Computed values

crystal, symmetry, case, theory, result
Y3ScO6, #36, "V_Y, 8b site (0.2, 0.39, 0.05)", HSE06, ε(-1/-3) − E_v 1.97 eV; E_c − ε(-1/-3) 3.42 eV
V9O17, P-1, "(01-1) surface, ending in O over VO2", r2SCAN, work function 5.6 eV